Computed values

| Formula | Space group | Case | Theory | Remark | Result |
|---|---|---|---|---|---|
| ordered GaP₀.₅Sb₀.₅ | P1 | neutral Ga self-interstitial (Gaᵢ), 24-atom cell, from the pure elements | LDA | doubtful: it includes the strain energy of another functional's geometry | defect formation energy 1.73 eV |
| Nb₂Co₂In (100) | P4/mbm | 14.0 Å film | HSE06 | - | work function 4.08 eV |
| TaMo2C | P63/mmc | (11-20) surface, 7.5 Å film | PBEsol | - | density of states within about 0.2 eV of the Fermi level 0.855 states/eV per atom |
| Mg₄PdAl | I422 | - | EAM (force field) | - | lowest optical phonon at the zone centre (negative if imaginary) 83.49 cm⁻¹ |
| Ba₃ZrFe₂O₉ | P3̄m1 | - | HSE06 | - | energy of formation -2.45 eV/atom |
| BaRh₂Zn₂ | I4/mmm | Cs replacing Ba (Cs_Ba), 1 in 5 | r2SCAN+SOC | doubtful: it includes the strain energy of another functional's geometry | substitution energy 2.44 eV |
| Bi₂STeI₂ | Pm | two-dimensional crystal, 1 layer | LDA | doubtful | electron affinity 5.00 eV |
| TaCo₂Al₅ | I4/mmm | neutral Co monovacancy (V_Co), 40-atom cell | LDA | - | density of states within about 0.4 eV of the Fermi level 0.345 states/eV per atom |